Computed values

- F diffusion away from the bulk at the Si-terminated PtSi(011) surface, axes b < a < c, 1.3 F atoms/nm², from its most stable site up to 2.37 Å deep to that on the surface: r2SCAN+rVV10 + harmonic transition-state theory on rescaled rev-vdW-DF2 geometries and vibrations (remark: not checked against measurements; the saddle leads to a state with a displaced host atom) rate constant at 200 °C expressed as log₁₀(k/s⁻¹) -2.0, rate constant at 300 °C expressed as log₁₀(k/s⁻¹) 0.6, rate constant at 400 °C expressed as log₁₀(k/s⁻¹) 2.4
- amorphous InGaZnO4, reaction In-O + H2S → In-SH + H-O of one molecule with one In-O bond, at one 2.12 Å bond picked as typical, with the attacked In bonded to 5 O, and the leaving O to 4 In at angles of 90°, 99° and 117° to the bond: transition-state theory on r2SCAN+rVV10 (remark: not checked against measurements; a learned potential made the glass; other bonds change too; the search is unsure in glasses with a metal; includes the molecule's move from another atom, where it may react more easily; the attacked bond doesn't fully break; no tunnelling or back reaction) log10 of the rate constant in s⁻¹ from the pre-reaction complex at 400 °C 9.7, log10 of the rate constant in s⁻¹ from the pre-reaction complex at 900 °C 11.3
- N penetration into W(100), 1.2 N atoms/nm², from its most stable site up to 2.15 Å deep to that 2.15 to 4.3 Å deep: BEEF-vdW + harmonic transition-state theory on rescaled rev-vdW-DF2 geometries and vibrations (remark: the same calculation in rev-vdW-DF2 missed its lab check) rate constant at 200 °C expressed as log₁₀(k/s⁻¹) -1.2, rate constant at 300 °C expressed as log₁₀(k/s⁻¹) 1.3, rate constant at 400 °C expressed as log₁₀(k/s⁻¹) 3.0
- outward diffusion of N at the Mo(111) surface, the most weakly bound atom of an adsorbed layer of 9.7 N atoms/nm² (5 per cell), with the others left on the surface, from its most stable site 2.15 to 4.3 Å deep to that up to 2.15 Å deep: r2SCAN+rVV10 + harmonic transition-state theory on rescaled rev-vdW-DF2 geometries and vibrations (remark: not checked against measurements; the layer reconstructs the surface, and other reconstructions may be lower; a whole plane shifted sideways, so it may depend on the slab's size; the saddle leads to a state with another adatom moved) rate constant at 200 °C expressed as log₁₀(k/s⁻¹) 2.3, rate constant at 300 °C expressed as log₁₀(k/s⁻¹) 4.2, rate constant at 400 °C expressed as log₁₀(k/s⁻¹) 5.5